First-principles data

compound, space group, system, theory, remark, result
Ni4CaO8, R-3m, "S substituting for O (site 1 of 2), 1/16 substitution", DFT (PBEsol), "doubtful: the moment doesn't fit the electron count, so bands are partly filled on this k-mesh", DOS within ~0.4 eV of EF 0.509 states/eV per atom; spin polarisation near the Fermi level 33.62 %; net spin magnetisation per cell 3.393 μ_B; maximum atom-resolved spin moment 1.292 μ_B
AlPd2Pt, Fmmm, -, HISS, -, DOS within ~0.4 eV of EF 0.359 states/eV per atom
Bi2SnHg, Fm-3m, -, DFT (PBEsol), -, DOS within ~0.4 eV of EF 0.629 states/eV per atom
Sn4Te5, P-3m1, "S substituting for Te (site 1 of 3), 5% S doping", HSEsol, -, DOS within ~0.4 eV of EF 0.388 states/eV per atom